Simulation summary

r2SCAN+rVV10 run on bare (111)-oriented copper surface, C atom (in C2H6ClSi; bonded to 3 H and Si; one of 2 alike) of reacted SiMe2Cl2 (split into C2H6ClSi (on Cu) and Cl (on Cu)), adsorbed at an areal density of 1.14/nm² (remark: other products may be lower) finished: minimum C–H bond length = 1.09 Å, C-H bond length (max) = 1.10 Å, bond length d(C-Si) = 1.88 Å, height z (z = 0 at the top heavy atom of the adsorbate-free surface) = 3.1 Å
r2SCAN+rVV10 run on hydrogen-passivated Si(100)-2×1 surface with a single H on every dimer atom, C atom (in C10H24MoN3; bonded to 3 H and N; one of 2 alike) of the adsorbed product of the step Si-H* + Mo(NtBu)2(NMe2)2 → Si-Mo(NtBu)2(NMe2)* + HNMe2, adsorbed at an areal density of 0.85/nm² (remark: the product may have lower forms) finished: minimum C–H bond length = 1.09 Å, C-H bond length (max) = 1.10 Å, bond length d(C-N) = 1.45 Å, height z (z = 0 at the top heavy atom of the adsorbate-free surface) = 3.5 Å
r2SCAN+rVV10 run on α-quartz SiO2(0001) with 9.7 geminal silanols per nm², C atom (bonded to 3 H and Al; one of 2 alike) of intact adsorbed AlMe2(OiPr), coverage 0.70 per nm² finished: minimum C–H bond length = 1.09 Å, C-H bond length (max) = 1.10 Å, bond length d(C-Al) = 1.95 Å, height z (z = 0 at the top heavy atom of the adsorbate-free surface) = 2.9 Å
r2SCAN+rVV10 run on bare α-Al2O3(0001), C atom (in CH3; bonded to 3 H, and to Al of the surface; one of 2 alike) of reacted InMe3 (split into CH3In (on O) and 2 × CH3 (on Al)), coverage 0.73 per nm² (remark: other products may be lower) finished: minimum C–H bond length = 1.09 Å, C-H bond length (max) = 1.10 Å, C–Al bond length to the surface = 1.98 Å, height z (z = 0 at the top heavy atom of the adsorbate-free surface) = 2.5 Å